DFT results

formula & case & method & remark & ΔBE (Si 2p, same atom, with defect minus without) [eV] \\
\hline
nitrided SiO2 on Si(001) & Si atom (bonded to 1 O at 1.63 Å, 1 F at 1.64 Å and 2 Si at 2.33 to 2.34 Å; bonded to the added F; 1.3 Å into the Si from the interface) at a regular Si-Si bond with added 2 F (charge 0; 1.3 Å into the Si from the interface) in a stack & HSE06 ΔSCF & atoms' shifts narrowly missed their lab check; one small model of the interface; the frozen core made Si's shifts 12% too large in test molecules & 1.04 \\